{"compound": "orthorhombic Ga6PdRu5 (001) surface", "space_group": "Immm", "system": "thickness t = 19.1 Å", "method": "r2SCAN+rVV10+SOC", "density of states within about 0.2 eV of the Fermi energy [states/eV per atom]": 0.671}
{"compound": "Sn2Se3", "space_group": "R-3c", "system": "(0001) surface, 13.0 Å film", "method": "vdW-DF-cx", "remark": "doubtful: it includes the strain energy of another functional's geometry", "γ_surf [J/m²]": 0.2}
{"compound": "epsilon-Fe2N-type ditungsten carbide", "system": "substitutional Na impurity at the W site, 1 of 18 replaced", "method": "PBEsol", "ΔE_sub [eV]": 2.0}
{"compound": "Ba2Cu4Zn5", "space_group": "C2/m", "system": "(001) surface, 12.4 Å film", "method": "r2SCAN", "average nearest-neighbor distance ⟨dNN⟩ [angstrom]": 2.586, "slab thickness between the outermost nuclei [angstrom]": 11.72, "shortest interatomic distance [angstrom]": 2.300}
{"compound": "monoclinic CdPbS2Se2Sn2", "space_group": "C2/m", "method": "PBEsol", "calculated density [g cm⁻³]": 6.551, "average nearest-neighbor distance ⟨dNN⟩ [angstrom]": 2.816, "lattice constant a [angstrom]": 13.53, "b [angstrom]": 4.103, "c-axis length [angstrom]": 7.210, "conventional unit cell angle β [deg]": 99.41}
{"compound": "Mo2RuTe4", "space_group": "P-1", "system": "(100) surface, 13.8 Å film", "method": "HSE06", "calculated energy band gap [eV]": 0.6}
{"compound": "LaPdSn2", "space_group": "Cmcm", "system": "(100) surface, 6.7 Å film", "method": "HSE06", "remark": "doubtful: it includes the strain energy of another functional's geometry", "γ_surf [J/m²]": 1.0}
{"compound": "cubic Cu3Pt", "space_group": "Pm-3m", "system": "substitutional Zr impurity at the Cu site, 1 of 24 replaced", "method": "PBEsol", "density of states within about 0.4 eV of the Fermi energy [states/eV per atom]": 0.341}
{"compound": "trigonal Cl6KMnSb", "space_group": "P312", "method": "PBEsol+U", "maximum atom-resolved spin moment [μ_B]": 4.487}
{"compound": "Ru2V3W", "system": "(010) slab, parent-cubic {110} orientation, thickness of about 13 Å, with replacement of the outermost ruthenium by cobalt", "method": "HSEsol", "calculated energy band gap [eV]": 0.0}
{"compound": "rhombohedral AuBi6Pd (11-20) surface", "space_group": "R-3", "system": "thickness t = 3.5 Å", "method": "r2SCAN", "calculated energy band gap [eV]": 0.0}
{"compound": "trigonal Hf2Se10TaZr2", "space_group": "P-3m1", "system": "neutral Hf self-interstitial, pure-element reservoirs, 45-atom supercell", "method": "rev-vdW-DF2", "remark": "doubtful: it includes the strain energy of another functional's geometry", "E_form [eV]": -0.4}
{"compound": "monoclinic S3SeW2", "space_group": "P21/m", "method": "GLLB-SC", "calculated direct gap Eg,dir [eV]": 1.837}
{"compound": "monoclinic Al5Co2Ir3", "space_group": "C2/m", "method": "HSE06", "calculated energy band gap [eV]": 0.0}
{"compound": "Ti5TaRu6", "space_group": "Immm", "system": "(001) surface, 19.5 Å film", "method": "PBEsol", "density of states within about 0.2 eV of the Fermi energy [states/eV per atom]": 0.505}
{"compound": "tetragonal Al3MgRh4", "space_group": "P4/mmm", "system": "neutral missing Mg atom, pure-element reservoirs, 32-atom supercell", "method": "PBEsol", "E_form [eV]": 2.7}
{"compound": "monoclinic Cd3S2Te6Zn5", "space_group": "Cm", "system": "substitutional Ga impurity at the Cd site (next to 1 S and 3 Te), 1 of 6 replaced", "method": "r2SCAN", "calculated largest energy gap near the Fermi level [eV]": 0.906, "calculated gap between the highest occupied and lowest unoccupied levels [eV]": 0.000}
{"compound": "monoclinic F4GeSi3Sr4", "space_group": "Pm", "method": "TASK", "calculated energy band gap [eV]": 0.7}
{"compound": "tetragonal La4Se5Y", "space_group": "I4/mmm", "system": "substitutional Cl impurity at the Se site (next to 6 La), 1 of 25 replaced", "method": "r2SCAN", "ΔE_sub [eV]": 0.8}
{"compound": "tetragonal Cr6MoTi4W", "space_group": "I4/mmm", "method": "HSE06", "remark": "doubtful: a missing or small moment may come from starting with too little spin, or none", "cell volume per atom [Å³ per atom]": 13}
{"compound": "hexagonal Al3Sc3Si2Zn (10-10) surface", "space_group": "P-62m", "system": "thickness t = 17.4 Å", "method": "WC", "work function φ [eV]": 3.0}
{"compound": "Cu2O3", "space_group": "Fdd2", "system": "(010) surface, 11.9 Å film", "method": "r2SCAN", "ionization energy [eV]": 6.9}
{"compound": "cubic cesium hexabromotungstate(IV) (Cs2WBr6)", "space_group": "Fm-3m", "system": "(111) face, thickness t = 12.2 Å", "method": "optB88-vdW", "work function φ [eV]": 4.2}
{"compound": "tetragonal Ba2OS", "space_group": "P-4m2", "method": "AM05", "cell volume per atom [Å³ per atom]": 33}